Simulation summary

3C-silicon carbide (F-43m), Ta dopant on a C site (Ta(C)), defect charge +3, off-center Ta resembling an interstitial next to a vacancy, scattering by free carriers excluded, 1e20 defects per cm³ / r2SCAN + T-matrix and Boltzmann transport (remark: this method missed its lab check on dopants that give free carriers) / mean phonon-defect scattering rate at 2 THz (mass perturbation only) 3.8 ns⁻¹ / mean phonon-defect scattering rate at 3 THz (mass perturbation only) 47 ns⁻¹ / mean phonon-defect scattering rate at 4 THz (mass perturbation only) 680 ns⁻¹ / mean phonon-defect scattering rate at 6 THz (mass perturbation only) 140 ns⁻¹ / mean phonon-defect scattering rate at 8 THz (mass perturbation only) 67 ns⁻¹ / mean phonon-defect scattering rate at 12 THz (mass perturbation only) 78 ns⁻¹